First-principles data

acid hydrolysis of the Si–Si bond in the silicon cluster model SiH₂(SiH₃)-SiH₃ by H₃O⁺ in aqueous solution, 3 further explicit waters, etchant at 1 mol/L, direct path with no adduct | DLPNO-CCSD(T)/CBS//B3LYP-D4 plus ωB97M-V/SMD solvation (remark: this method missed its lab check; probably too high, as the hydronium must stay beside the bond) | Gibbs energy of the reactant complex relative to the separated reactants (25 °C) 38.2 kJ/mol | Gibbs energy of the transition state relative to the separated reactants (Si-O forms, Si-Si breaks and 2 H transfers, 25 °C) 193.4 kJ/mol | Gibbs energy of the product complex relative to the separated reactants (25 °C) -10.7 kJ/mol
the aqueous oxidation of the Si-H bond of Si(GeH3)2(SiH3)-H (a cluster model of SiGe) by peracetic acid, 3 further explicit waters, etchant at 1 mol/L, one-step oxidation | PBE0-D3(BJ)/SMD//B3LYP-D4 (remark: this method missed its lab check) | Gibbs energy of the reactant complex relative to the separated reactants (25 °C) 20.0 kJ/mol | Gibbs energy of the transition state relative to the separated reactants (Si-O forms, H-O forms, Si-H breaks, O-O breaks and H transfer, 25 °C) 108.3 kJ/mol | Gibbs energy of the product complex relative to the separated reactants (25 °C) -378.4 kJ/mol
aqueous reaction Si(NH₂)₂NH(SiH₂NH)₃ (ring cluster model of silicon nitride) + HF with Si–N cleavage at Si(NH₂)₂-NH, 3 further explicit waters, etchant at 1 mol/L, associative path | PBE0-D3(BJ)/SMD//B3LYP-D4 (remark: this method missed its lab check) | Gibbs energy of the reactant complex relative to the separated reactants (25 °C) -2.7 kJ/mol | Gibbs energy of the first transition state relative to the separated reactants (Si-F forms, 25 °C) 19.6 kJ/mol | Gibbs energy of the first intermediate relative to the separated reactants (adduct, 25 °C) -43.9 kJ/mol | Gibbs energy of the second intermediate relative to the separated reactants (adduct, 25 °C) 11.3 kJ/mol | Gibbs energy of the third transition state relative to the separated reactants (H transfer, 25 °C) 11.5 kJ/mol | Gibbs energy of the third intermediate relative to the separated reactants (adduct, 25 °C) 2.1 kJ/mol
aqueous-phase Si–O bond cleavage by H2O, aided by H₃PO₄, in the SiO_xN_y model cluster Si(NH₂)₂(OH)-OSiH₃, 3 further explicit waters, etchant at 1 mol/L, associative path | LC-ωPBE-D3(BJ)/SMD//B3LYP-D4 (remark: this method missed its lab check) | Gibbs energy of the reactant complex relative to the separated reactants (25 °C) -6.2 kJ/mol | Gibbs energy of the first intermediate relative to the separated reactants (adduct, 25 °C) -38.0 kJ/mol | Gibbs energy of the second transition state relative to the separated reactants (H transfer, 25 °C) -21.4 kJ/mol | Gibbs energy of the second intermediate relative to the separated reactants (adduct, 25 °C) -67.6 kJ/mol | Gibbs energy of the third transition state relative to the separated reactants (Si-O forms, 25 °C) -32.4 kJ/mol | Gibbs energy of the third intermediate relative to the separated reactants (adduct, 25 °C) -60.8 kJ/mol
Ge-Si bond breaking by HF(aq) in SiGe modeled as a Ge(SiH₃)(OH)₂-SiH₃ cluster, 3 further explicit waters, etchant at 1 mol/L, associative path | r²SCAN-D4/SMD//B3LYP-D4 (remark: this method missed its lab check) | Gibbs energy of the reactant complex relative to the separated reactants (25 °C) 9.9 kJ/mol | Gibbs energy of the first intermediate relative to the separated reactants (adduct, 25 °C) 46.0 kJ/mol | Gibbs energy of the second transition state relative to the separated reactants (Ge-Si breaks, 25 °C) 142.8 kJ/mol | Gibbs energy of the second intermediate relative to the separated reactants (with the bond broken and a new group on the center, 25 °C) 132.8 kJ/mol | Gibbs energy of the product complex relative to the separated reactants (25 °C) -18.4 kJ/mol
reaction of H₂O₂ with GeCl₂(OH)–OGeH₃ (model compound for GeO₂) in water that cleaves the Ge–O linkage but not the reagent's O–O bond, 3 further explicit waters, etchant at 1 mol/L, associative path | LC-ωPBE-D3(BJ)/SMD//B3LYP-D4 (remark: this method missed its lab check) | Gibbs energy of the reactant complex relative to the separated reactants (25 °C) 21.7 kJ/mol | Gibbs energy of the first intermediate relative to the separated reactants (adduct, 25 °C) 45.3 kJ/mol | Gibbs energy of the second intermediate relative to the separated reactants (adduct, 25 °C) 46.6 kJ/mol | Gibbs energy of the third transition state relative to the separated reactants (Ge-O breaks, 25 °C) 62.2 kJ/mol | Gibbs energy of the product complex relative to the separated reactants (25 °C) 39.3 kJ/mol
HF-assisted hydrolysis of the Ge–Si bond in the SiGe cluster model Ge(SiH₃)(OH)₂-SiH₃ in aqueous solution, 3 further explicit waters, etchant at 1 mol/L, direct path with no adduct | ωB97M-V/C-PCM//B3LYP-D4 (remark: this method missed its lab check) | Gibbs energy of the reactant complex relative to the separated reactants (25 °C) 17.9 kJ/mol | Gibbs energy of the transition state relative to the separated reactants (Ge-O forms, Ge-Si breaks and H transfer, 25 °C) 165.9 kJ/mol | Gibbs energy of the product complex relative to the separated reactants (25 °C) -6.6 kJ/mol
aqueous oxidation of the Si-B bond of Si(OH)3-BH3⁻ (a cluster model of boron-doped silicon) by H2O2, 3 further explicit waters, etchant at 1 mol/L, one-step oxidation | LC-ωPBE-D3(BJ)/SMD//B3LYP-D4 (remark: this method missed its lab check) | Gibbs energy of the reactant complex relative to the separated reactants (25 °C) 20.6 kJ/mol | Gibbs energy of the transition state relative to the separated reactants (Si-O forms, B-O forms, Si-B breaks, O-O breaks and H transfer, 25 °C) 170.5 kJ/mol | Gibbs energy of the product complex relative to the separated reactants (25 °C) -469.0 kJ/mol
the aqueous cleavage of the Ge-Ge bond of Ge(GeH3)3-GeH3 (a cluster model of germanium) by OH⁻, 3 further explicit waters, etchant at 1 mol/L, direct path with no adduct | PBE0-D3(BJ)/SMD//B3LYP-D4 (remark: this method missed its lab check) | Gibbs energy of the reactant complex relative to the separated reactants (25 °C) 29.3 kJ/mol | Gibbs energy of the first transition state relative to the separated reactants (Ge-O forms, Ge-Ge breaks and H transfer, 25 °C) 98.1 kJ/mol | Gibbs energy of the intermediate relative to the separated reactants (with the bond broken and a new group on the center, 25 °C) 100.4 kJ/mol | Gibbs energy of the second transition state relative to the separated reactants (H transfer, 25 °C) 118.8 kJ/mol | Gibbs energy of the product complex relative to the separated reactants (25 °C) 55.8 kJ/mol
the aqueous cleavage of the Si-C bond of Si(OH)3-CH2OH (a cluster model of a low-k film, as made or after a plasma) by acid hydrolysis with H3O⁺, 3 further explicit waters, etchant at 1 mol/L, dissociative path | ωB97M-V/SMD//B3LYP-D4 (remark: this method missed its lab check; probably too high, as the hydronium must stay beside the bond) | Gibbs energy of the reactant complex relative to the separated reactants (25 °C) 27.6 kJ/mol | Gibbs energy of the first transition state relative to the separated reactants (Si-C breaks and H transfer, 25 °C) 186.8 kJ/mol | Gibbs energy of the intermediate relative to the separated reactants (with the bond broken and nothing in its place, 25 °C) 120.2 kJ/mol | Gibbs energy of the product complex relative to the separated reactants (25 °C) -82.2 kJ/mol
the aqueous cleavage of the Si-C bond of SiF3-CH3 (a cluster model of a low-k organosilicate) by water, 2 further explicit waters, in pure water, associative path | DLPNO-CCSD(T)/CBS//B3LYP-D4 plus ωB97M-V/SMD solvation (remark: this method missed its lab check) | Gibbs energy of the reactant complex relative to the separated reactants (25 °C) 27.6 kJ/mol | Gibbs energy of the first transition state relative to the separated reactants (Si-O forms, 25 °C) 33.9 kJ/mol | Gibbs energy of the first intermediate relative to the separated reactants (adduct, 25 °C) 31.9 kJ/mol | Gibbs energy of the second transition state relative to the separated reactants (H transfer, 25 °C) 58.9 kJ/mol | Gibbs energy of the second intermediate relative to the separated reactants (adduct, 25 °C) 58.3 kJ/mol | Gibbs energy of the third transition state relative to the separated reactants (Si-C breaks and 2 H transfers, 25 °C) 173.1 kJ/mol
the aqueous oxidation of the Ge-H bond of GeH3-H by HO2⁻, 3 further explicit waters, etchant at 1 mol/L, one-step oxidation | r²SCAN-D4/SMD//B3LYP-D4 (remark: this method missed its lab check) | Gibbs energy of the reactant complex relative to the separated reactants (25 °C) 18.5 kJ/mol | Gibbs energy of the transition state relative to the separated reactants (Ge-O forms, H-O forms, Ge-H breaks, O-O breaks and H transfer, 25 °C) 85.6 kJ/mol | Gibbs energy of the product complex relative to the separated reactants (25 °C) -341.6 kJ/mol
aqueous-phase silicon–nitrogen bond hydrolysis assisted by NH₃ in silicon nitride modeled as the Si(NHSiH₃)₂(OH)-NHSiH₃ cluster, 3 further explicit waters, etchant at 1 mol/L, associative path | r²SCAN-D4/SMD//B3LYP-D4 (remark: this method missed its lab check) | Gibbs energy of the reactant complex relative to the separated reactants (25 °C) 9.6 kJ/mol | Gibbs energy of the first transition state relative to the separated reactants (Si-O forms, 25 °C) 56.3 kJ/mol | Gibbs energy of the first intermediate relative to the separated reactants (adduct, 25 °C) 51.7 kJ/mol | Gibbs energy of the second transition state relative to the separated reactants (H transfer, 25 °C) 51.1 kJ/mol | Gibbs energy of the second intermediate relative to the separated reactants (adduct, 25 °C) 52.1 kJ/mol | Gibbs energy of the third transition state relative to the separated reactants (H transfer, 25 °C) 56.2 kJ/mol
aqueous cleavage of the Si-O bond of Si(OSi(OH)3)2(OH)-OSi(OH)3 (a cluster model of SiO2) by water, 3 further explicit waters, in pure water, associative path | ωB97M-V/C-PCM//B3LYP-D4 (remark: this method missed its lab check) | Gibbs energy of the reactant complex relative to the separated reactants (25 °C) 4.6 kJ/mol | Gibbs energy of the intermediate relative to the separated reactants (adduct, 25 °C) 78.0 kJ/mol | Gibbs energy of the second transition state relative to the separated reactants (Si-O breaks and H transfer, 25 °C) 84.3 kJ/mol | Gibbs energy of the product complex relative to the separated reactants (25 °C) 24.3 kJ/mol
the aqueous cleavage of the Si-O bond of Si(OSiH3)3-OH (a cluster model of SiO2) by HF with H3PO4, 3 further explicit waters, etchant at 1 mol/L, its parts already together, associative path | ωB97M-V/C-PCM//B3LYP-D4 (remark: this method missed its lab check) | Gibbs energy of the reactant complex relative to the separated reactants (25 °C) 24.4 kJ/mol | Gibbs energy of the first transition state relative to the separated reactants (Si-F forms and H transfer, 25 °C) 64.4 kJ/mol | Gibbs energy of the first intermediate relative to the separated reactants (adduct, 25 °C) 59.2 kJ/mol | Gibbs energy of the second intermediate relative to the separated reactants (adduct, 25 °C) 44.3 kJ/mol | Gibbs energy of the third intermediate relative to the separated reactants (adduct, 25 °C) 39.6 kJ/mol | Gibbs energy of the fourth transition state relative to the separated reactants (Si-O breaks, 25 °C) 41.5 kJ/mol
the aqueous cleavage of the Si-N bond of Si(NH2)3-NHSi(CH3)3 (a cluster model of SiCN) by OH⁻, 3 further explicit waters, etchant at 1 mol/L, associative path | ωB97M-V/SMD//B3LYP-D4 (remark: this method missed its lab check) | Gibbs energy of the reactant complex relative to the separated reactants (25 °C) 27.1 kJ/mol | Gibbs energy of the first transition state relative to the separated reactants (Si-O forms, 25 °C) 71.5 kJ/mol | Gibbs energy of the first intermediate relative to the separated reactants (adduct, 25 °C) 47.5 kJ/mol | Gibbs energy of the second transition state relative to the separated reactants (H transfer, 25 °C) 69.0 kJ/mol | Gibbs energy of the second intermediate relative to the separated reactants (adduct, 25 °C) 48.3 kJ/mol | Gibbs energy of the product complex relative to the separated reactants (25 °C) -13.6 kJ/mol
the aqueous cleavage of the Si-N bond of Si(NHSiH3)2F-NHSiH3 (a cluster model of silicon nitride) by two HF, 3 further explicit waters, etchant at 1 mol/L, its parts already together, associative path | ωB97M-V/SMD//B3LYP-D4 (remark: this method missed its lab check) | Gibbs energy of the reactant complex relative to the separated reactants (25 °C) 39.3 kJ/mol | Gibbs energy of the first transition state relative to the separated reactants (Si-F forms, 25 °C) 44.9 kJ/mol | Gibbs energy of the first intermediate relative to the separated reactants (adduct, 25 °C) -11.1 kJ/mol | Gibbs energy of the second intermediate relative to the separated reactants (adduct, 25 °C) -2.5 kJ/mol | Gibbs energy of the second transition state relative to the separated reactants (Si-N breaks, 25 °C) 10.7 kJ/mol | Gibbs energy of the product complex relative to the separated reactants (25 °C) -63.1 kJ/mol
the aqueous oxidation of the Si-Si bond of SiH(GeH3)(SiH3)-SiH3 (a cluster model of SiGe) by HO2⁻, 3 further explicit waters, etchant at 1 mol/L, multistep oxidation | LC-ωPBE-D3(BJ)/SMD//B3LYP-D4 (remark: this method missed its lab check) | Gibbs energy of the reactant complex relative to the separated reactants (25 °C) 30.7 kJ/mol | Gibbs energy of the intermediate relative to the separated reactants (with the bond whole, 25 °C) 23.8 kJ/mol | Gibbs energy of the second transition state relative to the separated reactants (Si-O forms, Si-Si breaks and O-O breaks, 25 °C) 71.5 kJ/mol | Gibbs energy of the product complex relative to the separated reactants (25 °C) -470.4 kJ/mol
aqueous cleavage of the Si-O bond of Si(CH3)3-OSi(OH)3 (a cluster model of a silylated oxide or low-k film) by water (helped by ethylenediamine), 3 further explicit waters, etchant at 1 mol/L, associative path | ωB97M-V/C-PCM//B3LYP-D4 (remark: this method missed its lab check) | Gibbs energy of the reactant complex relative to the separated reactants (25 °C) 7.5 kJ/mol | Gibbs energy of the first transition state relative to the separated reactants (Si-O forms, 25 °C) 97.9 kJ/mol | Gibbs energy of the intermediate relative to the separated reactants (adduct, 25 °C) 80.7 kJ/mol | Gibbs energy of the second transition state relative to the separated reactants (Si-O breaks, 25 °C) 80.6 kJ/mol | Gibbs energy of the product complex relative to the separated reactants (25 °C) 23.9 kJ/mol
aqueous-phase Si–Cl cleavage through H₃PO₄ attack on a Si(SiH₃)₃–Cl cluster representing silicon after halogen etching, 3 further explicit waters, etchant at 1 mol/L, associative path | PBE0-D3(BJ)/SMD//B3LYP-D4 (remark: this method missed its lab check) | Gibbs energy of the reactant complex relative to the separated reactants (25 °C) 28.7 kJ/mol | Gibbs energy of the first transition state relative to the separated reactants (Si-O forms, 25 °C) 31.6 kJ/mol | Gibbs energy of the intermediate relative to the separated reactants (adduct, 25 °C) 21.2 kJ/mol | Gibbs energy of the product complex relative to the separated reactants (25 °C) 13.0 kJ/mol
aqueous cleavage of the Si-O bond of Si(CH3)3-OSi(OH)3 (a cluster model of a silylated oxide or low-k film) by water (helped by F⁻), 3 further explicit waters, etchant at 1 mol/L, direct path with no adduct | ωB97M-V/C-PCM//B3LYP-D4 (remark: this method missed its lab check) | Gibbs energy of the reactant complex relative to the separated reactants (25 °C) 8.9 kJ/mol | Gibbs energy of the transition state relative to the separated reactants (Si-O forms, Si-O breaks and H transfer, 25 °C) 111.1 kJ/mol | Gibbs energy of the product complex relative to the separated reactants (25 °C) 19.5 kJ/mol
Si–C bond cleavage by aqueous OH⁻ in the low-k organosilicate cluster model Si(CH₃)₂(OH)-CH₃, 3 further explicit waters, etchant at 1 mol/L, direct path with no adduct | PBE0-D3(BJ)/SMD//B3LYP-D4 (remark: this method missed its lab check) | Gibbs energy of the reactant complex relative to the separated reactants (25 °C) 4.9 kJ/mol | Gibbs energy of the transition state relative to the separated reactants (Si-O forms, Si-C breaks and H transfer, 25 °C) 155.4 kJ/mol | Gibbs energy of the product complex relative to the separated reactants (25 °C) -84.3 kJ/mol
Si etch reaction in which HO₂⁻(aq) cleaves the Si-Si bond of the model cluster Si(SiH₃)₂(OH)-SiH₃ and retains its own O-O bond, 3 further explicit waters, etchant at 1 mol/L, associative path | r²SCAN-D4/SMD//B3LYP-D4 (remark: this method missed its lab check) | Gibbs energy of the reactant complex relative to the separated reactants (25 °C) -21.2 kJ/mol | Gibbs energy of the first transition state relative to the separated reactants (Si-O forms, 25 °C) 17.5 kJ/mol | Gibbs energy of the first intermediate relative to the separated reactants (adduct, 25 °C) -0.7 kJ/mol | Gibbs energy of the second transition state relative to the separated reactants (Si-Si breaks, 25 °C) 36.1 kJ/mol | Gibbs energy of the second intermediate relative to the separated reactants (with the bond broken and a new group on the center, 25 °C) 16.4 kJ/mol | Gibbs energy of the third transition state relative to the separated reactants (H transfer, 25 °C) 10.0 kJ/mol
aqueous-phase, H₂PO₄⁻-mediated Si–N hydrolysis of the SiN_x cluster model SiF₃-NHSiH₃, 3 further explicit waters, etchant at 1 mol/L, associative path | LC-ωPBE-D3(BJ)/SMD//B3LYP-D4 (remark: this method missed its lab check) | Gibbs energy of the reactant complex relative to the separated reactants (25 °C) 18.3 kJ/mol | Gibbs energy of the first transition state relative to the separated reactants (Si-O forms and 3 H transfers, 25 °C) 18.5 kJ/mol | Gibbs energy of the first intermediate relative to the separated reactants (adduct, 25 °C) -18.3 kJ/mol | Gibbs energy of the second transition state relative to the separated reactants (H transfer, 25 °C) 6.7 kJ/mol | Gibbs energy of the second intermediate relative to the separated reactants (adduct, 25 °C) -26.7 kJ/mol | Gibbs energy of the third transition state relative to the separated reactants (Si-O forms, 25 °C) -2.3 kJ/mol